Compound; System; Functional; Remark; Average hop length on the easiest percolating route [angstrom]
one bromine atom introduced into the amorphous Ru50Ta50 structure; mean of the per-cell values; r2SCAN on a learned potential's geometries; "the chain of hops may not join up in DFT; a learned potential made the glass"; 1.6